Calculated properties

crystal, system, functional, remark, highest temperature of the ALD window (scanned from 50 to 400 °C) [°C]
"thermal ALD of Rh on Rh(211) from Rh(EtCp)(cod), then O3, then H2", "doses: 10 Pa for 2 s then 100 Pa for 10 s then 100 Pa for 10 s, with 5 s purges, cod: 1,5-cyclooctadiene", a mean-field microkinetic model on optB88-vdW//rev-vdW-DF2 (worse than guessing on published processes), "this model missed its lab check; every site acts as a step edge in the model; the precursor already loosens a ligand as it lands; the model has no sink for the precursor's carbon, so any that stays limits growth; no sign that the precursor is stable; saturation is unsure, as dense layers rebuild the surface", 400